r²SCAN+rVV10 shifted to the HSE06 gap predicts that ErInSnCl6 (space group P312) has a zero-frequency electronic refractive index of 1.94, an electronic contribution to the dielectric constant of 3.78, a n(589 nm) of 2.02, a long-wavelength birefringence of 0.051, a birefringence at 589 nm of 0.055 and a constringence of 17.
r²SCAN+U shifted to the HSE06 gap gives Ba2CuMgMo2F14 (space group C2/c) a zero-frequency electronic refractive index of 1.60, an electronic contribution to the dielectric constant of 2.57, a n(589 nm) of 1.68, a long-wavelength birefringence of 0.031, a birefringence at 589 nm of 0.111 and an energy at which direct absorption first reaches 1 per micrometre of 2.39 eV.
r²SCAN+U shifted to the HSE06 gap gives Mn2Sn3O8 (space group C2/m) a zero-frequency electronic refractive index of 1.90, an electronic contribution to the dielectric constant of 3.62, a n(589 nm) of 1.95, a long-wavelength birefringence of 0.052, a birefringence at 589 nm of 0.054 and an energy at which direct absorption first reaches 1 per micrometre of 3.22 eV.
r²SCAN shifted to the HSE06 gap with spin–orbit coupling gives Sr2PbTe3 (space group Immm) a zero-frequency electronic refractive index of 2.97, an electronic contribution to the dielectric constant of 8.84, a n(589 nm) of 3.31, a long-wavelength birefringence of 0.407, a birefringence at 589 nm of 0.842 and an energy at which direct absorption first reaches 1 per micrometre of 1.84 eV.
r²SCAN+rVV10 shifted to the HSE06 gap gives NaGaCl3 (space group P21/c) a zero-frequency electronic refractive index of 1.71, an electronic contribution to the dielectric constant of 2.94, a n(589 nm) of 1.75, a long-wavelength birefringence of 0.033, a birefringence at 589 nm of 0.036 and a constringence of 31.
r²SCAN shifted to the HSE06 gap gives Ag2As3 (space group C2/m) a zero-frequency electronic refractive index of 3.69, an electronic contribution to the dielectric constant of 13.6, a n(589 nm) of 4.63, a long-wavelength birefringence of 0.288, a birefringence at 589 nm of 0.456 and an energy at which direct absorption first reaches 1 per micrometre of 1.18 eV.
r²SCAN shifted to the HSE06 gap predicts that Li2WO3(TeO3) (space group P21/c) has a zero-frequency electronic refractive index of 2.03, an electronic contribution to the dielectric constant of 4.12, a n(589 nm) of 2.08, a long-wavelength birefringence of 0.146, a birefringence at 589 nm of 0.166 and a constringence of 28.
r²SCAN+U+rVV10 shifted to the HSE06 gap gives Tl2VCl5F (space group I4mm) a zero-frequency electronic refractive index of 2.10, an electronic contribution to the dielectric constant of 4.40, a n(589 nm) of 2.24, a long-wavelength birefringence of 0.053, a birefringence at 589 nm of 0.100 and an energy at which direct absorption first reaches 1 per micrometre of 2.39 eV.
r²SCAN shifted to the HSE06 gap gives EuSi6ON8 (space group Imm2) a zero-frequency electronic refractive index of 1.88, an electronic contribution to the dielectric constant of 3.55, a n(589 nm) of 1.91, a long-wavelength birefringence of 0.015, a birefringence at 589 nm of 0.015 and a constringence of 46.
r²SCAN+U shifted to the HSE06 gap gives Cu3MgMn4O12 (space group Im-3) a zero-frequency electronic refractive index of 2.77, an electronic contribution to the dielectric constant of 7.67, a n(589 nm) of 3.19, an energy at which direct absorption first reaches 1 per micrometre of 2.18 eV, a calculated energy difference ΔE (absorption onset minus band gap) of 0.82 eV and an energy at which direct absorption first reaches 10 per micrometre of 2.75 eV.
r²SCAN+rVV10 shifted to the HSE06 gap gives CsRbSnCl4 (space group I4mm) a zero-frequency electronic refractive index of 1.92, an electronic contribution to the dielectric constant of 3.70, a n(589 nm) of 2.47, a long-wavelength birefringence of 0.193, a birefringence at 589 nm of 0.871 and an energy at which direct absorption first reaches 1 per micrometre of 2.07 eV.
r²SCAN+U shifted to the HSE06 gap gives BaCoO2 (space group P3121) a zero-frequency electronic refractive index of 1.97, an electronic contribution to the dielectric constant of 3.90, a n(589 nm) of 2.03, a long-wavelength birefringence of 0.001, a birefringence at 589 nm of 0.002 and a constringence of 21.
r²SCAN shifted to the HSE06 gap gives magnesium nickel hydride (Mg2NiH4) (space group C2/c) a zero-frequency electronic refractive index of 2.48, an electronic contribution to the dielectric constant of 6.13, a n(589 nm) of 2.71, a long-wavelength birefringence of 0.013, a birefringence at 589 nm of 0.019 and an energy at which direct absorption first reaches 1 per micrometre of 2.78 eV.
r²SCAN shifted to the HSE06 gap predicts that Dy3NiGaSe7 (space group P63) has a zero-frequency electronic refractive index of 2.73, an electronic contribution to the dielectric constant of 7.43, a n(589 nm) of 3.01, a long-wavelength birefringence of 0.048, a birefringence at 589 nm of 0.123 and an energy at which direct absorption first reaches 1 per micrometre of 2.32 eV.
r²SCAN shifted to the HSE06 gap predicts that SrSbO2Br (space group Cmcm) has a zero-frequency electronic refractive index of 2.02, an electronic contribution to the dielectric constant of 4.06, a n(589 nm) of 2.07, a long-wavelength birefringence of 0.107, a birefringence at 589 nm of 0.115 and a constringence of 27.
r²SCAN+rVV10 shifted to the HSE06 gap predicts that tin sesquiselenide (Sn2Se3) (space group Pnma) has a zero-frequency electronic refractive index of 3.30, an electronic contribution to the dielectric constant of 10.9, a n(589 nm) of 4.35, a long-wavelength birefringence of 0.245, a birefringence at 589 nm of 0.572 and an energy at which direct absorption first reaches 1 per micrometre of 1.29 eV.
r²SCAN shifted to the HSE06 gap with spin–orbit coupling predicts that potassium lead tribromide (KPbBr3) (space group R3c) has a zero-frequency electronic refractive index of 2.04, an electronic contribution to the dielectric constant of 4.17, a n(589 nm) of 2.26, a long-wavelength birefringence of 0.023, a birefringence at 589 nm of 0.042 and an energy at which direct absorption first reaches 1 per micrometre of 2.20 eV.
r²SCAN+rVV10 shifted to the HSE06 gap gives Tl3Bi3NpS8 (space group R-3m) a zero-frequency electronic refractive index of 3.13, an electronic contribution to the dielectric constant of 9.80, a n(589 nm) of 3.71, a long-wavelength birefringence of 0.036, a birefringence at 589 nm of 0.031 and an energy at which direct absorption first reaches 1 per micrometre of 1.70 eV.
r²SCAN+rVV10 shifted to the HSE06 gap gives Tl4Ho3PuS8 (space group R-3m) a zero-frequency electronic refractive index of 2.45, an electronic contribution to the dielectric constant of 6.01, a n(589 nm) of 2.57, a long-wavelength birefringence of 0.029, a birefringence at 589 nm of 0.027 and an energy at which direct absorption first reaches 1 per micrometre of 2.80 eV.
r²SCAN shifted to the HSE06 gap with spin–orbit coupling gives BiMgO(PO4) (space group P21/c) a zero-frequency electronic refractive index of 1.89, an electronic contribution to the dielectric constant of 3.59, a n(589 nm) of 1.94, a long-wavelength birefringence of 0.056, a birefringence at 589 nm of 0.061 and a constringence of 31.
r²SCAN+rVV10 shifted to the HSE06 gap predicts that Lu2GeI2 (space group R-3m) has a zero-frequency electronic refractive index of 3.24, an electronic contribution to the dielectric constant of 10.5, a n(589 nm) of 2.85, a long-wavelength birefringence of 0.689, a birefringence at 589 nm of 0.419 and an energy at which direct absorption first reaches 1 per micrometre of 1.13 eV.
r²SCAN+rVV10 shifted to the HSE06 gap predicts that KCuTiBr6 (space group C2) has a zero-frequency electronic refractive index of 2.20, an electronic contribution to the dielectric constant of 4.83, a n(589 nm) of 2.81, a long-wavelength birefringence of 0.307, a birefringence at 589 nm of 1.023 and an energy at which direct absorption first reaches 1 per micrometre of 1.87 eV.
r²SCAN shifted to the HSE06 gap predicts that CaCeNb2O8 (space group I-4) has a zero-frequency electronic refractive index of 2.21, an electronic contribution to the dielectric constant of 4.89, a n(589 nm) of 2.31, a long-wavelength birefringence of 0.075, a birefringence at 589 nm of 0.084 and a constringence of 14.
r²SCAN shifted to the HSE06 gap predicts that Li6HfTi2N6 (space group P-3) has a zero-frequency electronic refractive index of 2.63, an electronic contribution to the dielectric constant of 6.92, a n(589 nm) of 2.84, a long-wavelength birefringence of 0.425, a birefringence at 589 nm of 0.566 and a constringence of 9.3.